First-principles data

NaCuO₂ (sodium cuprate(III)) in C2/m, no. 12, temperature: 300 by Boltzmann equation in the hybrid HSE06 -> direction-averaged lattice thermal conductivity κ_lat at 300 K from the HSE06 phonon BTE 16.95 W/(m K), smallest eigenvalue of κ_lat (HSE06, phonon BTE, T = 300 K) 3.78 W/(m K), κ_L anisotropy (max/min) at 300 K from the HSE06 phonon BTE 10.27, avg. phonon linewidth/frequency (300 K, BTE, HSE06) 2.20 %, relative weight of the Wigner coherence term in κ_lat at 300 K (BTE with the HSE06 hybrid functional) 2.00 %